Simulation summary

Formula	Symmetry	Theory	Remark	Energy of mixing from CoGe and CoSi in the C2/m structure [meV/atom]
Co2SiGe	Cm	r2SCAN+rVV10	doubtful: it includes the strain energy of another functional's geometry	20.02